First-principles data

[r²SCAN] Fr2NbF6 (C2/m): energy of formation = -3.2 eV per atom
[r²SCAN] CaNi2Rh3 (No. 191): energy of formation = -0.1 eV per atom
[r²SCAN] AgZnAl6 (No. 38): energy of formation = 0.0 eV per atom
[r²SCAN] ZrPdCu2 (No. 59): energy of formation = -0.4 eV per atom
[r²SCAN+rVV10] GaSF (Pnnm): energy of formation = -1.7 eV per atom
[r²SCAN] Rb2KCdF6 (No. 2): energy of formation = -2.5 eV per atom
[r²SCAN] V5Fe6Ni (No. 71): energy of formation = 0.0 eV per atom
[r²SCAN] CuNiSe2 (No. 7): energy of formation = -0.2 eV per atom